Al10Mg2La (Fmmm); r2SCAN; average Bader charge of La: 1.31 e; average Bader charge of Mg: 1.48 e; average Bader charge of Al: -0.43 e
IrIBr6 (C2/m); r2SCAN+rVV10; atomic volume: 34.2 Å³ per atom